α-Al2O3 (R-3c, no. 167), Ga-C pair (Ga_Al–C_O), defect charge -1, C1 point symmetry
functional: HSE06 at r²SCAN's lattice
bond length r(C–Ga) in the defect centre: 1.855 Å

YNiC2 (Amm2), r2SCAN structure, axes a < b < c
functional: r²SCAN with spin–orbit coupling + Boltzmann transport with a constant relaxation time
remark: the same calculation in r2SCAN missed its lab check on Hall coefficients for a constant mean free path; the lattice has imaginary phonons at 295 K in one or more functionals; a component's sign depends on the scattering that is assumed; so anisotropic that a polycrystal's value can lie far from the mean
ordinary R_H at 295 K (H ∥ a, low-field limit, negative if electron-like): 31.3 ×10⁻¹⁰ m³/C
ordinary low-field Hall coefficient R_H for B ∥ b at 295 K (negative for electrons): 0.363 ×10⁻¹⁰ m³/C
ordinary part of the weak-field Hall coefficient at 295 K for H//c (R_H < 0 if electron-like): 0.866 ×10⁻¹⁰ m³/C
orientationally averaged weak-field ordinary Hall coefficient at 295 K: 10.9 ×10⁻¹⁰ m³/C